DFT results

| Compound | Symmetry | Theory | Vzz(Zr) [×10²¹ V/m²] |
|---|---|---|---|
| ZrCu5 | No. 216 | r2SCAN | 0.00 |